DFT results

Within PBE0-D3(BJ)/SMD//B3LYP-D4 with no outer waters and a literature proton hydration energy, the aqueous half-reaction [Ru(NH3)(H2O)5]³⁺ + e⁻ ⇌ [Ru(NH3)(H2O)5]²⁺ (remark: the same calculation in ωB97M-V/SMD missed its lab check; the method's mean absolute error on like measurements is 0.38 V) is found to have a standard reduction potential vs SHE of 0.64 V.
Within DLPNO-CCSD(T)/CBS//B3LYP-D4 plus ωB97M-V/SMD solvation with no outer waters and a literature proton hydration energy, the aqueous half-reaction [Au(C2O4)(H2O)2]⁺ + 2 e⁻ ⇌ [Au(C2O4)(H2O)]⁻ + H2O (ligand, in any protonation state: oxalate) (remark: the same calculation in ωB97M-V/SMD missed its lab check; the method's mean absolute error on like measurements is 0.29 V) is found to have a standard reduction potential vs SHE of 1.34 V.
Within r²SCAN-D4/SMD//B3LYP-D4 with no outer waters, the aqueous half-reaction [RuF3(OH)(H2O)2] + H⁺ + e⁻ ⇌ [RuF3(H2O)3] (remark: the same calculation in ωB97M-V/SMD missed its lab check; the method's mean absolute error on like measurements is 0.26 V) is found to have a standard reduction potential vs SHE of 0.13 V.
Within ωB97M-V/SMD//B3LYP-D4 with 12 explicit outer waters, the aqueous half-reaction [Co(NH3)2(H2O)4]³⁺ + e⁻ ⇌ [Co(NH3)2(H2O)4]²⁺ (remark: the method's mean absolute error on like measurements is 0.19 V) is found to have a standard reduction potential vs SHE of 1.34 V.